DFT results

| Compound | Space group | experiment | Method | Result |
|---|---|---|---|---|
| HgGa2Se3 | Pmma | - | r2SCAN | calculated density 5.91 g/cm³; energy above the convex hull of competing phases 153 meV/atom; cohesive energy 2.72 eV/atom |
| Pb2Tm6MnS14 | P3 | - | r2SCAN | calculated density 6.43 g/cm³; energy above the convex hull of competing phases 159 meV/atom |
| La1 O2 Rb1 | R-3m | - | r2SCAN | calculated density 5.38 g/cm³; energy above the convex hull of competing phases -102 meV/atom; cohesive energy 5.42 eV/atom |
| Sb3 Se1 Te2 | P-3m1 | - | vdW-DF-cx | calculated density 6.43 g/cm³; energy above the convex hull of competing phases 4 meV/atom; electronic DOS g(E_F) 0.02 per eV per atom |
| B33 ZrNi | - | cohesive energy 5.88 eV per atom (B33 (CrB type)) | r2SCAN | calculated density 7.52 g/cm³; energy above the convex hull of competing phases -68 meV/atom; cohesive energy 5.63 eV/atom; electronic DOS g(E_F) 0.49 per eV per atom |
| Fe1 La1 O6 Sn1 Sr1 | Pc | - | r2SCAN+U | calculated density 6.45 g/cm³; energy above the convex hull of competing phases 24 meV/atom |
| Gd3 Mg1 O1 | Pm-3m | - | r2SCAN | calculated density 7.27 g/cm³; energy above the convex hull of competing phases 36 meV/atom; cohesive energy 4.57 eV/atom; electronic DOS g(E_F) 0.73 per eV per atom |
| Ag1 Sb4 Te7 | P-3m1 | - | HSE06+D3 | calculated density 7.16 g/cm³; energy above the convex hull of competing phases 6 meV/atom |
| zincblende CuBr | - | density 5.05 g/cm³, cohesive energy 133 kcal/mol | r2SCAN | calculated density 5.27 g/cm³; energy above the convex hull of competing phases 48 meV/atom; cohesive energy 2.94 eV/atom |
| Cu5GaP | P4/mmm | - | r2SCAN | calculated density 7.80 g/cm³; energy above the convex hull of competing phases 72 meV/atom; cohesive energy 3.75 eV/atom; electronic DOS g(E_F) 0.29 per eV per atom |
| As1 Bi3 Se2 | C2/c | - | PBEsol | calculated density 8.85 g/cm³; energy above the convex hull of competing phases 68 meV/atom; electronic DOS g(E_F) 0.49 per eV per atom |
| Ba1 Se3 | P-421m | density 5.52 g/cm³ (BaS3 type, X-ray powder diffraction) | r2SCAN+rVV10 | calculated density 5.51 g/cm³; energy above the convex hull of competing phases -43 meV/atom; cohesive energy 3.85 eV/atom |